Simulation summary

At the PBEsol ΔSCF on r2SCAN+rVV10 geometries level, a surface Cu atom (bonded to 9 Cu, and to 2 Co of the adsorbate; level with the adsorbate-free surface's top heavy atom) beside the adsorbed product of the step CCTBA → CO* + C11H10Co2O5* (CCTBA dissociates at its Co-C bond) on adsorbate-free Cu (111) facet (adsorbed at a surface density of 1.14 × 10¹⁴ per cm²) (remark: its lab check passed, but had no case like this; the product may have lower forms) shows a Cu 2p3/2 BE (vs. E_F, one-point calibration to experiment) of 932.65 eV and a Cu 2p3/2 binding energy shift relative to the substrate peak of -0.16 eV.